Computed values

GGA-PBEsol gives Ga4AlPN3Sb (Cm) (remark: doubtful: the cell and its end members may not have kept one structure) an energy of mixing from Ga4AlP4Sb and Ga4AlN4Sb in the Imm2 structure of 89.03 meV/atom.